{"compound": "Ta9As", "space_group": "No. 63", "method": "r²SCAN+rVV10", "compression modulus [GPa]": 208}
{"compound": "Zr2S3Cl", "space_group": "R-3m", "method": "r2SCAN meta-GGA", "ΔE_f [eV atom⁻¹]": -1.8}